Computed values

Calculations on NiCl2 + SiH(CH3)3 → NiHCl + SiCl(CH3)3 (gas-phase ligand exchange) with PBE0-D3(BJ)//ωB97X-D3(BJ) (remark: not checked against measurements) yield a 298 K reaction enthalpy of 30.5 kJ mol⁻¹. Calculations on the gas-phase reaction Ir(Me-amd)(CO)2 + HCOOH → Ir(HCOO)(CO)2 + HMe-amd (HMe-amd: N,N'-dimethylacetamidine, Me-amd: N,N'-dimethylacetamidinate) with ωB97M-V//ωB97X-D3(BJ) (remark: this method missed its lab check on transition metals' reaction enthalpies) yield a 298 K reaction enthalpy of 29.2 kJ mol⁻¹, a free enthalpy of reaction ΔrG at 100 °C and 1 bar of 28.2 kJ mol⁻¹, a free enthalpy of reaction ΔrG at 200 °C and 1 bar of 26.4 kJ mol⁻¹, a free enthalpy of reaction ΔrG at 300 °C and 1 bar of 24.4 kJ mol⁻¹ and a free enthalpy of reaction ΔrG at 400 °C and 1 bar of 22.1 kJ mol⁻¹. Calculations on the gas-phase ligand exchange YCp3 + AlCl3 → YCp2Cl + AlCpCl2 with r²SCAN-D4//ωB97X-D3(BJ) (remark: not checked against measurements) yield a 298 K reaction enthalpy of 0.8 kJ mol⁻¹. With ωB97M-V//ωB97X-D3(BJ), we obtain for the gas-phase ligand exchange Mo(C2H5)Cl3 + Zn(C2H5)2 → Mo(C2H5)2Cl2 + Zn(C2H5)Cl (remark: not checked against measurements) a 298 K reaction enthalpy of -45.8 kJ mol⁻¹, a free enthalpy of reaction ΔrG at 100 °C and 1 bar of -34.6 kJ mol⁻¹, a free enthalpy of reaction ΔrG at 200 °C and 1 bar of -32.6 kJ mol⁻¹, a free enthalpy of reaction ΔrG at 300 °C and 1 bar of -30.8 kJ mol⁻¹ and a free enthalpy of reaction ΔrG at 400 °C and 1 bar of -29.1 kJ mol⁻¹. With ωB97M-V//ωB97X-D3(BJ), we obtain for the gas-phase ligand exchange IrCl3 + SiH2Cl2 → IrHCl2 + SiHCl3 (remark: not checked against measurements; strong spin-orbit coupling is left out) a 298 K reaction enthalpy of -124.5 kJ mol⁻¹, a free enthalpy of reaction ΔrG at 100 °C and 1 bar of -122.5 kJ mol⁻¹, a free enthalpy of reaction ΔrG at 200 °C and 1 bar of -122.3 kJ mol⁻¹, a free enthalpy of reaction ΔrG at 300 °C and 1 bar of -122.1 kJ mol⁻¹ and a free enthalpy of reaction ΔrG at 400 °C and 1 bar of -122.0 kJ mol⁻¹. Calculations on the gas-phase oxidative addition Cu(acac) + HCl → CuH(acac)Cl (acac: acetylacetonate) with PW6B95-D3(BJ)//ωB97X-D3(BJ) (remark: the same calculation in ωB97M-V missed its lab check on transition metals' reaction enthalpies; a species has a lower, rearranged form; a species is a high-lying triplet, not what would really form) yield a 298 K reaction enthalpy of 117.5 kJ mol⁻¹. Calculations on the gas-phase ligand exchange NiH(tmeda)Cl + AlH3 → NiH2(tmeda) + AlH2Cl (tmeda: tetramethylethylenediamine) with PBE0-D3(BJ)//ωB97X-D3(BJ) (remark: not checked against measurements; a ground state's spin is unsure) yield a 298 K reaction enthalpy of -10.2 kJ mol⁻¹. Calculations on the gas-phase oxidative addition of N2H4 to Pt(CH2CHCH2)2 to form Pt(CH2CHCH2)2(NH2)2 with r²SCAN-D4//ωB97X-D3(BJ) (remark: the same calculation in ωB97M-V missed its lab check on transition metals' reaction enthalpies; a species has a lower, rearranged form) yield a 298 K reaction enthalpy of -0.6 kJ mol⁻¹. With CCSD(T)//ωB97X-D3(BJ), we obtain for PtH(CH3)(CO)2 + AlH3 → PtH2(CO)2 + AlH2(CH3) (gas-phase ligand exchange) (remark: not checked against measurements) a 298 K reaction enthalpy of -47.2 kJ mol⁻¹. With r²SCAN-D4//ωB97X-D3(BJ), we obtain for PtHF5 + SiH4 → PtH2F4 + SiH3F (gas-phase ligand exchange) (remark: not checked against measurements; a species has a lower, rearranged form; strong spin-orbit coupling is left out) a 298 K reaction enthalpy of -472.4 kJ mol⁻¹. Calculations on the gas-phase abstraction Si(CH3)3(N(CH3)2) + Br → Si(CH3)3(N(CH2)(CH3)) + HBr with PW6B95-D3(BJ)//ωB97X-D3(BJ) yield a 298 K reaction enthalpy of 10.0 kJ mol⁻¹. Calculations on SiHCl(CH3)2 + BH3 → SiH2ClCH3 + BH2CH3 (gas-phase ligand exchange) with PBE0-D3(BJ)//ωB97X-D3(BJ) (remark: not checked against measurements) yield a 298 K reaction enthalpy of -6.1 kJ mol⁻¹.